- wurtzite AlN, iron dopant on an aluminum site, M_tot = 5 μ_B at q = 0, M_tot = 4 μ_B at q = -1: r²SCAN (remark: such values missed their lab check) emission linewidth at 0 K for electron capture by the 0 charge state 0.55 eV, emission FWHM at 0 K for hole capture in charge state -1 0.56 eV
- ordered Hf0.5Zr0.5O2 (Pc, No. 7), lanthanum–hydrogen defect pair (La_{Zr}–H_{i}), polar orthorhombic phase, Hf and Zr in alternate (001) planes, charge -2, C1 symmetry, local vibrational mode: the 2nd highest of 3: RPBE at r²SCAN's lattice harmonic frequency calculated in the 96-atom host supercell with one k-point 1193 cm^-1
- third transition state in the aqueous cleavage of the Si-Si bond of Si(OH)3-SiH2CH3 (a cluster model of carbon-doped silicon) by F⁻, 3 further explicit waters, etchant at 1 mol/L, associative path; at this point: H transfer: ωB97M-V/SMD//B3LYP-D4 IAO charge on the central Si atom 1.97 e, IAO charge on the leaving Si 0.14 e
- α-cristobalite SiO2(101) with 4.9 Q³ silanols/nm², O atom (in C2H6OSSb; bonded to C and Sb; accepting an H bond from O) of the adsorbed product of the step O-Sb(OEt)2* + H2S → O-Sb(OEt)(SH)* + EtOH (earlier: Sb(OEt)3 binds at O-H and loses OEt as EtOH), coverage 0.61 × 10¹⁴ cm⁻²: r²SCAN+rVV10 (remark: the product may have lower forms) r(O-C) 1.44 Å, r(O-Sb) 1.98 Å, accepted H-bond length (H···acceptor, O donor) 1.66 Å, height relative to the topmost heavy atom of the surface before adsorption 1.3 Å